| compound | space group | system | method | remark | result |
|---|---|---|---|---|---|
| monoclinic Al6NbTi | #12 | point defect V_Al (q = 0) (next to 8 Al, 2 Nb and 2 Ti), 24-atom cell, from the pure elements | DFT-PBE | - | ΔEf 2.36 eV |
| Li2VAlO4 | - | (100) film, about 10 Å thick (on the ordered crystal's own axes), with Cr for the outermost V | DFT-r2SCAN | - | work function 3.58 eV |
| monoclinic V2CrTiO8 | #12 | - | DFT-PBE | doubtful: the cell and its end members may not have kept one structure | ΔE_mix vs. Cmcm CrVO4 and Cmcm TiVO4 6.969 meV atom⁻¹ |
| tetragonal AlCu2Co2 | #139 | (001) facet, 14.6 Å film | DFT-PBEsol | - | work function 4.42 eV |